| Compound | Space group | Case | Functional | Remark | Result |
|---|---|---|---|---|---|
| NpAl$_{3}$ | Pm-3m, no. 221 | point defect Ca$_{Np}$, 1 in 8 | r2SCAN | not the ground state | density of states N(E) averaged over approximately E$_{F}$ ± 0.4 eV 0.834 states/eV per atom; spin polarization P close to the Fermi level 46.84 %; net spin magnetization integrated over the cell 27.21 Bohr magnetons; largest atomic spin magnetic moment 3.454 Bohr magnetons |
| In$_{2}$Al$_{3}$P$_{3}$As$_{2}$(100) | Imm2, no. 44 | 8.1 Å film | PBEsol | - | surface formation energy 0.76 J m⁻² |
| In$_{2}$Ga$_{4}$Te$_{5}$Se | Cm, no. 8 | 2D form, 2 layers | r2SCAN+D3(BJ) | - | average nearest-neighbor distance 2.600 Å; height difference Δz between the highest and lowest atoms 12.97 Å; average interlayer spacing 7.598 Å |
| VP$_{2}$O$_{7}$ | P1, no. 1 | point defect Cl$_{O}$ (site 2 of 4), 1 in 28 | r2SCAN+rVV10 | - | net spin magnetization integrated over the cell 5 Bohr magnetons; largest atomic spin magnetic moment 1.408 Bohr magnetons |
| Ti$_{2}$Pd$_{3}$(100) | Cmcm, no. 63 | 14.1 Å film | HSE06 | - | WF 4.80 eV |
| ThCr2Si2-type BaRu$_{2}$As$_{2}$ | I4/mmm, no. 139 | - | PBEsol | - | density of states N(E) averaged over approximately E$_{F}$ ± 0.2 eV 0.345 states/eV per atom |
| Ba2GaBi5 | I4mm | - | PBEsol | - | lattice parameter along the a axis 6.924 Å; lattice constant c 10.68 Å |
| MgY3Pd2CuAl2 | Amm2 | - | PET-MAD-S 1.6 (machine-learned potential) | - | mean atomic volume 20.4 Å3/atom |
| Hf$_{3}$Rh$_{4}$In | R-3m, no. 166 | point defect V$_{In}^{×}$, 32-atom cell, from the pure elements | MACE-MPA-0 (machine-learned potential) | - | energy of formation 1.75 eV |
| PtV2Se6 | C2/m | neutral V interstitial, 27-atom cell | rVV10 | doubtful | density of states N(E) averaged over approximately E$_{F}$ ± 0.4 eV 0.561 states/eV per atom; spin polarization P close to the Fermi level 20.53 %; net spin magnetization integrated over the cell 5.431 Bohr magnetons; largest atomic spin magnetic moment 1.680 Bohr magnetons |
| Y$_{3}$Ag$_{3}$Si$_{2}$Ge | P-62m, no. 189 | - | r2SCAN | - | E$_{f}$ -0.68 eV atom⁻¹ |
| PdNi$_{5}$PtGe$_{4}$ | P3m1, no. 156 | point defect Pt$_{Ge}^{×}$ (7-fold site), 33-atom cell, from the pure elements | PET-OMat-S (machine-learned potential) | - | energy of formation 1.34 eV |
| Cs$_{2}$TlMnCl$_{6}$(110) | Fm-3m, no. 225 | 7.5 Å film | HSE06 | - | total magnetic moment per atom 0.40 μB per atom |
| Rb3OI | P63/mmc | (11-20) surface, 11.6 Å film | HSE06 | - | average nearest-neighbor distance 2.884 Å; slab thickness between the outermost nuclei 11.21 Å; shortest nearest-neighbor distance 2.615 Å |
| In$_{3}$Ga$_{3}$As$_{2}$Sb$_{4}$ | Pmm2, no. 25 | point defect Si$_{Ga}$ (site 1 of 3), 1 in 6 | PET-MAD-S 1.6 (machine-learned potential) | - | ΔE$_{sub}$ 1.06 eV |
| θ-TaN | - | point defect Zn$_{Ta}$, 1 in 18 | PET-OMAD-S (machine-learned potential) | - | ΔE$_{sub}$ 3.03 eV |